Computed values

Calculations on a (001)-oriented surface of Ni5Pd7 [No. 12] with RPBE yield a RPBE adsorption energy of H of -0.35 eV, a RPBE adsorption energy of O of 0.75 eV and a RPBE adsorption energy difference E_ads(H) − E_ads(O) of -1.10 eV.

With RPBE, we obtain for a (100)-oriented surface of Ag2HgSiTe2Se2 [No. 5] (remark: relaxed again to a volume 12% larger than its try's) a RPBE adsorption energy of H of 0.83 eV.

With RPBE, we obtain for the (110) surface of Fe3PdSb8 [P2/m] a RPBE adsorption energy of H of 0.04 eV, a DFT-RPBE OH adsorption energy of 0.31 eV and a ΔE_H* − ΔE_OH* from RPBE of -0.27 eV.

Calculations on a (100)-oriented surface of Ca6Pd5 [No. 12] with RPBE yield a RPBE adsorption energy of H of -0.35 eV, a DFT-RPBE CO adsorption energy of -0.97 eV and a ΔE_H* − ΔE_CO* from RPBE of 0.62 eV.